Relaxed structures from a DFT study of TiBr4 adsorbed on Si-terminated C54-TiSi2(111) precovered with 5.9 I per nm²

They can include metastable forms and reference structures, such as a clean host or a free molecule. Learned potentials proposed many of the starting structures, and made any amorphous part.

A slab (Br4I8Si48Ti25), relaxed in rev-vdW-DF2 with the first 30 atoms held:
85
Lattice="11.8869 0 0 -3.2621 11.4608 0 0 0 27.5" pbc="T T F"
Si 0.07 2.651 6
Si 6.014 2.651 6
Si 2.945 6.471 6
Si 8.889 6.471 6
Si -0.123 10.292 6
Si 5.82 10.292 6
Si 3.042 1.896 6.934
Si 8.986 1.896 6.934
Si -0.026 5.716 6.934
Si 5.917 5.716 6.934
Si 2.849 9.536 6.934
Si 8.792 9.536 6.934
Ti 5.072 0.384 7.256
Ti 11.016 0.384 7.256
Ti 2.004 4.204 7.256
Ti 7.947 4.204 7.256
Ti -1.065 8.024 7.256
Ti 4.879 8.024 7.256
Ti -0.968 3.448 8.19
Ti 4.975 3.448 8.19
Ti 1.907 7.269 8.19
Ti 7.85 7.269 8.19
Ti -1.162 11.089 8.19
Ti 4.782 11.089 8.19
Si 1.062 1.936 8.512
Si 7.005 1.936 8.512
Si 3.937 5.757 8.512
Si 9.88 5.757 8.512
Si 0.868 9.577 8.512
Si 6.812 9.577 8.512
Si 3.966 1.206 9.439
Si 9.909 1.215 9.444
Si 0.913 5.032 9.443
Si 6.851 5.049 9.432
Si -2.175 8.86 9.427
Si 3.784 8.856 9.437
Si 2.92 3.449 9.733
Si 8.826 3.482 9.719
Si -0.193 7.296 9.708
Si 5.797 7.281 9.723
Si 2.688 11.104 9.708
Si 8.676 11.103 9.726
Si -0.018 2.71 10.502
Si 5.881 2.673 10.498
Si 2.867 6.539 10.5
Si 5.722 10.371 10.505
Si 8.812 6.493 10.64
Si -0.214 10.289 10.639
Ti 1.982 1.135 11.111
Ti 7.936 1.179 11.1
Ti -1.041 4.979 11.086
Ti 4.858 4.956 11.101
Ti 1.845 8.799 11.096
Ti 7.716 8.785 11.098
Ti 4.942 0.342 11.972
Ti 10.923 0.418 11.96
Ti 1.936 4.226 11.979
Ti 7.902 4.26 12.002
Ti -1.168 8.022 11.976
Ti 4.791 8.055 11.965
Si 3.849 2.66 12.211
Si 9.852 2.701 12.213
Si 0.84 6.515 12.204
Si 6.744 6.487 12.152
Si -2.287 10.291 12.158
Si 3.715 10.351 12.234
Si 0.326 2.439 12.849
Si 6.149 2.6 12.837
Si 3.198 6.258 12.844
Si 6.068 10.074 12.853
Si 8.773 6.923 13.246
Si -0.255 10.683 13.248
I 9.108 3.808 14.602
I 0.136 7.596 14.577
I 2.934 11.366 14.664
I 4.378 7.419 14.846
I 7.166 11.317 14.836
I 1.399 3.671 14.875
I 8.22 7.426 15.698
I -0.833 11.22 15.687
Br 5.183 3.674 15.816
Br 7.709 1.72 17.9
Ti 5.864 3.152 17.993
Br 4.084 2.103 19.072
Br 6.433 5.142 19.064

A slab (Br4I8Si48Ti25), relaxed in rev-vdW-DF2 with the first 30 atoms held:
85
Lattice="11.8869 0 0 -3.2621 11.4608 0 0 0 27.5" pbc="T T F"
Si 0.07 2.651 6
Si 6.014 2.651 6
Si 2.945 6.471 6
Si 8.889 6.471 6
Si -0.123 10.292 6
Si 5.82 10.292 6
Si 3.042 1.896 6.934
Si 8.986 1.896 6.934
Si -0.026 5.716 6.934
Si 5.917 5.716 6.934
Si 2.849 9.536 6.934
Si 8.792 9.536 6.934
Ti 5.072 0.384 7.256
Ti 11.016 0.384 7.256
Ti 2.004 4.204 7.256
Ti 7.947 4.204 7.256
Ti -1.065 8.024 7.256
Ti 4.879 8.024 7.256
Ti -0.968 3.448 8.19
Ti 4.975 3.448 8.19
Ti 1.907 7.269 8.19
Ti 7.85 7.269 8.19
Ti -1.162 11.089 8.19
Ti 4.782 11.089 8.19
Si 1.062 1.936 8.512
Si 7.005 1.936 8.512
Si 3.937 5.757 8.512
Si 9.88 5.757 8.512
Si 0.868 9.577 8.512
Si 6.812 9.577 8.512
Si 3.976 1.229 9.432
Si 9.924 1.212 9.443
Si 0.909 5.036 9.437
Si 6.837 5.04 9.427
Si -2.171 8.847 9.439
Si 3.772 8.856 9.444
Si 2.922 3.461 9.723
Si 8.819 3.475 9.708
Si -0.187 7.283 9.708
Si 5.801 7.283 9.726
Si 2.689 11.123 9.719
Si 8.669 11.09 9.732
Si -0.008 2.719 10.5
Si 2.848 6.551 10.505
Si -0.256 10.314 10.498
Si 5.733 10.351 10.502
Si 5.937 2.673 10.64
Si 8.798 6.469 10.639
Ti 1.982 1.136 11.101
Ti 7.971 1.159 11.086
Ti -1.03 4.979 11.096
Ti 4.842 4.965 11.098
Ti 1.799 8.82 11.101
Ti 7.732 8.775 11.111
Ti 5.027 0.44 12.002
Ti 10.948 0.405 11.979
Ti 1.916 4.234 11.965
Ti 7.844 4.202 11.976
Ti -1.195 7.982 11.972
Ti 4.786 8.059 11.96
Si 3.869 2.667 12.152
Si 9.851 2.695 12.204
Si 0.84 6.53 12.234
Si 6.725 6.471 12.158
Si -2.287 10.3 12.21
Si 3.716 10.341 12.212
Si 0.322 2.438 12.844
Si 6.076 10.08 12.849
Si 0.012 10.24 12.838
Si 3.193 6.253 12.853
Si 5.898 3.102 13.246
Si 8.757 6.862 13.248
I 9.148 3.775 14.577
I 2.973 11.45 14.601
I 0.059 7.546 14.664
I 1.503 3.598 14.847
I 4.292 7.497 14.836
I 7.152 11.31 14.875
I 5.345 3.607 15.698
I 8.18 7.399 15.687
Br -0.949 11.315 15.822
Br 1.58 9.353 17.896
Ti -0.261 10.789 17.996
Br 3.581 1.316 19.066
Br -2.04 9.744 19.08

A slab (Br4I8Si48Ti25), relaxed in rev-vdW-DF2 with the first 30 atoms held:
85
Lattice="11.8869 0 0 -3.2621 11.4608 0 0 0 27.5" pbc="T T F"
Si 0.07 2.651 6
Si 6.014 2.651 6
Si 2.945 6.471 6
Si 8.889 6.471 6
Si -0.123 10.292 6
Si 5.82 10.292 6
Si 3.042 1.896 6.934
Si 8.986 1.896 6.934
Si -0.026 5.716 6.934
Si 5.917 5.716 6.934
Si 2.849 9.536 6.934
Si 8.792 9.536 6.934
Ti 5.072 0.384 7.256
Ti 11.016 0.384 7.256
Ti 2.004 4.204 7.256
Ti 7.947 4.204 7.256
Ti -1.065 8.024 7.256
Ti 4.879 8.024 7.256
Ti -0.968 3.448 8.19
Ti 4.975 3.448 8.19
Ti 1.907 7.269 8.19
Ti 7.85 7.269 8.19
Ti -1.162 11.089 8.19
Ti 4.782 11.089 8.19
Si 1.062 1.936 8.512
Si 7.005 1.936 8.512
Si 3.937 5.757 8.512
Si 9.88 5.757 8.512
Si 0.868 9.577 8.512
Si 6.812 9.577 8.512
Si 3.945 1.201 9.43
Si 9.925 1.226 9.437
Si 0.873 5.037 9.444
Si 6.866 5.043 9.443
Si -2.168 8.87 9.435
Si 3.785 8.852 9.435
Si 2.888 3.464 9.698
Si 8.863 3.473 9.742
Si -0.182 7.306 9.732
Si 5.795 7.277 9.708
Si 2.687 11.103 9.722
Si 8.663 11.111 9.733
Si -0.058 2.683 10.546
Si 5.944 2.737 10.509
Si 2.846 6.511 10.475
Si 5.724 10.36 10.512
Si 8.803 6.498 10.592
Si -0.199 10.304 10.661
Ti 1.975 1.153 11.115
Ti 7.94 1.175 11.1
Ti 4.86 4.982 11.072
Ti 1.861 8.77 11.095
Ti 7.731 8.782 11.105
Ti -1.07 4.971 11.166
Ti 4.954 0.31 12.011
Ti 10.89 0.473 11.969
Ti 1.97 4.178 11.996
Ti 7.827 4.27 11.987
Ti 4.807 8.049 11.954
Ti -1.131 8.076 12.003
Si 3.965 2.652 12.091
Si 6.761 6.524 12.143
Si -2.318 10.328 12.144
Si 9.777 2.744 12.195
Si 0.836 6.493 12.235
Si 3.727 10.325 12.269
Si 3.167 6.331 12.814
Si 6.25 2.377 12.865
Si 6.087 10.041 12.855
Si 0.125 2.736 13.014
Si 8.931 6.646 13.151
Si -0.341 10.8 13.251
Br 3 3.692 14.603
I 0.21 7.668 14.588
I 2.754 11.093 14.72
I 7.231 3.699 14.845
I 4.509 7.354 14.842
I 7.027 11.319 14.841
I -0.397 3.36 15.636
I 8.455 7.125 15.646
I -1.057 11.393 15.669
Ti 2.12 3.211 17.016
Br 4.361 2.624 17.549
Br 1.992 5.426 17.771
Br 0.996 1.938 18.674

A slab (Br4I8Si48Ti25), relaxed in rev-vdW-DF2 with the first 30 atoms held:
85
Lattice="11.8869 0 0 -3.2621 11.4608 0 0 0 27.5" pbc="T T F"
Si 0.07 2.651 6
Si 6.014 2.651 6
Si 2.945 6.471 6
Si 8.889 6.471 6
Si -0.123 10.292 6
Si 5.82 10.292 6
Si 3.042 1.896 6.934
Si 8.986 1.896 6.934
Si -0.026 5.716 6.934
Si 5.917 5.716 6.934
Si 2.849 9.536 6.934
Si 8.792 9.536 6.934
Ti 5.072 0.384 7.256
Ti 11.016 0.384 7.256
Ti 2.004 4.204 7.256
Ti 7.947 4.204 7.256
Ti -1.065 8.024 7.256
Ti 4.879 8.024 7.256
Ti -0.968 3.448 8.19
Ti 4.975 3.448 8.19
Ti 1.907 7.269 8.19
Ti 7.85 7.269 8.19
Ti -1.162 11.089 8.19
Ti 4.782 11.089 8.19
Si 1.062 1.936 8.512
Si 7.005 1.936 8.512
Si 3.937 5.757 8.512
Si 9.88 5.757 8.512
Si 0.868 9.577 8.512
Si 6.812 9.577 8.512
Si 3.967 1.206 9.439
Si 9.91 1.215 9.444
Si 0.913 5.032 9.443
Si 6.851 5.05 9.432
Si -2.176 8.859 9.427
Si 3.783 8.857 9.436
Si 2.92 3.448 9.732
Si 8.826 3.482 9.72
Si -0.192 7.295 9.709
Si 5.797 7.282 9.724
Si 2.689 11.105 9.708
Si 8.676 11.102 9.725
Si -0.016 2.709 10.504
Si 5.881 2.677 10.496
Si 2.868 6.542 10.502
Si 5.721 10.371 10.506
Si 8.812 6.492 10.641
Si -0.216 10.287 10.634
Ti 1.985 1.132 11.112
Ti 7.937 1.18 11.097
Ti -1.039 4.978 11.086
Ti 4.857 4.957 11.099
Ti 1.844 8.802 11.096
Ti 7.716 8.784 11.098
Ti 4.943 0.339 11.972
Ti 10.924 0.417 11.959
Ti 1.938 4.222 11.979
Ti 7.902 4.258 12.006
Ti -1.167 8.02 11.979
Ti 4.787 8.058 11.966
Si 3.856 2.66 12.21
Si 9.855 2.7 12.215
Si 0.842 6.513 12.208
Si 6.741 6.487 12.152
Si -2.287 10.289 12.156
Si 3.719 10.357 12.231
Si 6.159 2.582 12.832
Si 3.203 6.248 12.845
Si 0.329 2.432 12.851
Si 6.069 10.074 12.853
Si 8.768 6.923 13.249
Si -0.248 10.664 13.243
I 9.11 3.8 14.609
I 0.126 7.572 14.585
I 2.938 11.414 14.68
I 4.347 7.46 14.834
I 7.177 11.31 14.833
I 1.403 3.657 14.872
I 8.205 7.418 15.701
I -0.834 11.197 15.68
Br 5.358 3.764 15.861
Ti 4.655 3.993 18.075
Br 2.84 5.471 18.117
Br 4.02 1.9 18.877
Br 6.427 4.863 19.313

A slab (I8Si48Ti24), relaxed in rev-vdW-DF2 with the first 30 atoms held:
80
Lattice="11.8869 0 0 -3.2621 11.4608 0 0 0 27.5" pbc="T T F"
Si 0.07 2.651 6
Si 6.014 2.651 6
Si 2.945 6.471 6
Si 8.889 6.471 6
Si -0.123 10.292 6
Si 5.82 10.292 6
Si 3.042 1.896 6.934
Si 8.986 1.896 6.934
Si -0.026 5.716 6.934
Si 5.917 5.716 6.934
Si 2.849 9.536 6.934
Si 8.792 9.536 6.934
Ti 5.072 0.384 7.256
Ti 11.016 0.384 7.256
Ti 2.004 4.204 7.256
Ti 7.947 4.204 7.256
Ti -1.065 8.024 7.256
Ti 4.879 8.024 7.256
Ti -0.968 3.448 8.19
Ti 4.975 3.448 8.19
Ti 1.907 7.269 8.19
Ti 7.85 7.269 8.19
Ti -1.162 11.089 8.19
Ti 4.782 11.089 8.19
Si 1.062 1.936 8.512
Si 7.005 1.936 8.512
Si 3.937 5.757 8.512
Si 9.88 5.757 8.512
Si 0.868 9.577 8.512
Si 6.812 9.577 8.512
Si 3.968 1.206 9.441
Si 9.907 1.215 9.445
Si 0.911 5.031 9.441
Si 6.851 5.05 9.431
Si -2.174 8.861 9.428
Si 3.782 8.857 9.437
Si 2.917 3.448 9.726
Si 8.827 3.483 9.724
Si -0.192 7.295 9.709
Si 5.795 7.283 9.722
Si 2.69 11.105 9.711
Si 8.674 11.102 9.725
Si -0.023 2.701 10.499
Si 5.886 2.679 10.504
Si 2.862 6.537 10.494
Si 5.72 10.369 10.508
Si 8.815 6.491 10.639
Si -0.214 10.289 10.634
Ti 1.982 1.133 11.113
Ti 7.938 1.18 11.104
Ti -1.037 4.973 11.091
Ti 4.854 4.959 11.095
Ti 1.847 8.8 11.103
Ti 7.716 8.785 11.097
Ti 4.942 0.339 11.973
Ti 10.925 0.422 11.96
Ti 1.941 4.228 11.969
Ti 7.897 4.259 12.011
Ti -1.166 8.022 11.976
Ti 4.791 8.054 11.966
Si 6.748 6.49 12.146
Si 3.855 2.662 12.201
Si 9.848 2.705 12.227
Si 0.837 6.511 12.206
Si -2.289 10.291 12.155
Si 3.718 10.353 12.237
Si 0.319 2.464 12.849
Si 6.147 2.591 12.847
Si 3.19 6.265 12.838
Si 6.068 10.076 12.855
Si 8.775 6.923 13.245
Si -0.249 10.656 13.242
I 9.088 3.803 14.625
I 0.138 7.57 14.578
I 2.933 11.425 14.685
I 7.178 11.319 14.83
I 1.494 3.651 14.872
I 4.416 7.349 14.851
I 8.242 7.455 15.692
I -0.845 11.16 15.683
